WC (tungsten monocarbide) in P-6m2, unsupported Ø 0.65 nm nanowire with [10-10] axial orientation, made, 16 atoms per repeat, as W8C8, 300 K, current along the wire
functional: RPBE on rescaled r2SCAN geometries
remark: not checked against measurements; functionals differ widely on its moments
ballistic conductance (Fermi level shifted by -0.2 eV): 2.39 G₀
ballistic conductance (Fermi level shifted by -0.1 eV): 0.417 G₀
ballistic conductance (Fermi level shifted by +0.1 eV): 0.428 G₀
ballistic conductance (Fermi level shifted by +0.2 eV): 1.92 G₀